Crystal	Symmetry	System	Functional	Result
monoclinic HfO2	P21/c	In on Hf's site next to interstitial Cu, charge 0, atom: Cu with 5 O at 1.98 to 2.32 Å, 1 In at 2.46 Å and 2 Hf at 2.66 to 2.80 Å, part of the defect	DFT-r2SCAN	QTAIM atomic charge of Cu in the ground state 0.66 e
clean (111) surface of copper	-	surface Cu atom (bonded to 9 Cu, and to O of the adsorbate; 0.1 Å above the adsorbate-free surface's top heavy atom) beside intact adsorbed PO(OMe)3, surface coverage 1.14 nm⁻²	r2SCAN on r2SCAN+rVV10 geometries	Q$_{Bader}$ of Cu (ground state) 0.18 e; final-state Bader charge of Cu, including the core-hole charge 0.68 e